{"compound": "diamond cubic Si", "space_group": "Fd-3m", "system": "interstitial Cr, charge +1, 5 unpaired electrons", "method": "HSE06 hybrid DFT", "on-site force constant of Cr (in any direction) [eV/Å²]": 6.4}